We ran r²SCAN+rVV10 on the band of the Si-O stretch of OH bonded to Si (mixed with the bend of OH bonded to Si; motion of the slab's own bonds; 5 modes per cell) at the reacting site before the step O-H* + Ru(EtCp)(dmpd) → O-Ru(dmpd)* + EtCpH (dmpd = 2,4-dimethylpentadienyl) on α-cristobalite SiO2(101) with a single-silanol density of 4.9 nm⁻² (simulation cell of 1.6 nm²) and found that its mean internuclear distance r of the bonds taking part in the stretch is 1.630 Å, its Cartesian interatomic force constant along the bond is 26.4 eV/Å² and its portion of the band attributable to the stated motion is 51 %.
When the band of the N-C stretch of CH3 bonded to N (mixed with the C-C stretch of CH3 bonded to C; N-C stretch of CH2 bonded to C and N; 2 modes per cell) at the reacting site after the step N-H* + Hf(NEtMe)4 → N-Hf(NEtMe)3* + HNEtMe on Si(100)-(2×1) with 0.5 ML NH2 and 0.5 ML H (one of each on every dimer, NH2 all on one side of the row) (simulation cell of 1.2 nm²) is calculated with rev-vdW-DF2 (remark: the product may have lower forms), the mean internuclear distance r of the bonds taking part in the stretch is 1.455 Å.